Simulation summary

(10-11) trigonal BaZn2Sb2 surface (space group P-3m1, No. 164), 10.5 Å thick
functional: DFT (r2SCAN)
nearest-neighbor distance averaged over all atoms: 2.807 Å
separation of the film's two opposite outermost atomic planes: 7.493 Å
minimum distance between any two atoms: 2.575 Å

(100) tetragonal Cs2ReFBr5 surface (space group I4mm, No. 107), 3.7 Å thick
functional: DFT (r2SCAN)
remark: not the ground state
ionisation energy: 5.68 eV

Y4Sc3InN8 (space group R3m), neutral Sc vacancy (site 3 of 3), 48-atom cell
functional: DFT-PBEsol
remark: doubtful: the moment doesn't fit the electron count, so bands are partly filled on this k-mesh
total spin moment ms of the cell: 1.769 μ_B
maximum local spin moment: 0.250 μ_B

tetragonal Cs3CdCl5 (space group I4/mcm, No. 140), Cs_i⁰, vs. pure elements, 36 atoms/cell
functional: MS0
remark: doubtful: it includes the strain energy of another functional's geometry
defect formation enthalpy ΔHf: 0.59 eV